DFT results

monoclinic C2GeN8Si3 [Pm]
functional: DFT-LDA
remark: doubtful: the cell and its end members may not have kept one structure
alloy formation enthalpy from the Pm parent compounds Ge3Si3N8 and C3Si3N8: -32.85 meV/atom